Simulation summary

We ran r2SCAN on MnCo2Sn3 intermetallic in Cmmm and found that its magnetization M is 0.00 μB per atom.
We ran r2SCAN+rVV10 on In2HfGeTe6 in C2 and found that its formation energy per atom is -0.35 eV atom⁻¹.
When BaB6O in P4/mmm is calculated with r2SCAN, the volumetric mass density is 3.95 g/cm³, the cohesive energy E_c is 6.09 eV atom⁻¹ and the DOS at the Fermi level is 0.04 per eV per atom.
We ran r2SCAN on the iron gallium antimonide Fe4GaSb3 in P6_3/mmc (remark: the magnetic order is undecided) and found that its maximum local magnetic moment is 2.54 Bohr magnetons, its saturation magnetisation μ_0M_s is 0.01 T, its abs((N_↑ − N_↓)/(N_↑ + N_↓)) at E_F is 4 % and its energy gain of the FM state over the most stable alternative spin configuration is -63 meV per magnetic atom.
When Ni16CoFe6Si7O40 in Imm2 is calculated with r2SCAN, the volume per atom is 9.6 Å^3/atom.
When BeMn4SiB4PoO12 in I-4 is calculated with r2SCAN+U, the volume per atom is 11.7 Å^3/atom.
We ran r2SCAN on the (01-12) surface of LiTi2(PO4)3 in R-3c (remark: may be polar) and found that its specific surface energy is 0.90 J/m^2.
We ran r2SCAN on the yttrium boride Y4B3 in Pmma and found that its formation energy per atom is -0.38 eV atom⁻¹.